| crystal | space group | method | modulus of rigidity [GPa] | E [GPa] | Poisson's ratio | volumetric mass density [g cm⁻³] | incompressibility K [GPa] | Ranganathan–Ostoja-Starzewski anisotropy index |
|---|---|---|---|---|---|---|---|---|
| Y4ZnAl12 intermetallic | Im-3m, no. 229 | DFT-r2SCAN | 46.8 | 116 | 0.24 | 3.80 | 75.5 | 0.06 |
| Y4Ag2InGa intermetallic | R-3m, no. 166 | DFT-r2SCAN | 32.4 | 84.2 | 0.30 | 6.43 | 70.2 | 0.12 |